Calculated properties

We ran rev-vdW-DF2 on AlH(N(CH3)3) on IrAl(110), mixed Al/Ir termination (remark: a bond is so stretched that an adsorbate may be little more than its pieces) and found that its shortest interfacial Al–Ir bond, adsorbate Al to surface Ir is 2.32 Å, its shortest bond from adsorbate Al to surface Al is 2.78 Å, its shortest interfacial H–Ir bond, adsorbate H to surface Ir is 1.66 Å, its r(Al–N) within the adsorbate is 2.02 Å and its r(C–N) within the adsorbate is 1.49 Å.